Calculated properties

formula & space group & method & result \\
\hline
monoclinic InPoI & P21/c & r2SCAN+rVV10 & average QTAIM charge of In 0.77 e; average QTAIM charge of Po -0.26 e; average QTAIM charge of I -0.51 e \\
Pd6Cu5Ga & Cmmm & r2SCAN meta-GGA & ⟨V_Bader⟩(Pd) 15.7 Å3; ⟨V_Bader⟩(Cu) 11.0 Å3; ⟨V_Bader⟩(Ga) 11.0 Å3 \\
triclinic C16H26Cl2N2O16 & P-1 & r2SCAN+rVV10 & mh at 3° to [100] 2.2 m_0; hole effective mass mh* at 15° from the b* axis 34 m_0 \\
orthorhombic Cu2MgY2 & Immm & r2SCAN meta-GGA & Vzz(Y) -2.66 ×10²¹ V/m²; asymmetry parameter of the electric field gradient at Y 0.64; Vzz(Mg) 1.75 ×10²¹ V/m²; asymmetry parameter of the electric field gradient at Mg 0.25; unsigned quadrupole coupling constant (QCC) of Mg 8.41 MHz; highest zero-field quadrupole resonance frequency of the Mg nuclei 2.49 MHz \\